First-principles data

According to LDA, a (0 1 0)-oriented HgGeSe surface (P2_1/m, No. 11) (9.9 Å film) has an ionization energy of 4.77 eV. According to HISS, the point defect Sn(Ga) in a sheet of GaSF (1 in 12) (remark: doubtful) has an ionization energy of 7.30 eV. At the rev-vdW-DF2 level, a (0 1 0)-oriented AgH3NBr surface (P2_1/m, No. 11) (8.9 Å film) shows an ionization energy of 5.36 eV. According to r2SCAN+rVV10, a (11-20)-oriented KRhSe2 surface (P-3m1, No. 164) (9.6 Å film) has an ionization energy of 3.79 eV. At the HSE06 level, a (11-20)-oriented Pb4SSe2Te surface (R3m, No. 160) (10.8 Å film) shows an ionization energy of 4.91 eV. At the HSE06 level, a (1 0 0)-oriented LaCoN3 surface (P-1, No. 2) (16.2 Å film) shows an ionization energy of 3.48 eV. At the LDA level, the (11-20) surface of Rb2MgFeH6 (P-3m1) (11.9 Å film) shows an ionization energy of 2.71 eV. At the vdW-DF2 level, the (11-20) surface of SrAl2As2 (P63/mmc) (4.0 Å film) shows an ionization energy of 3.77 eV.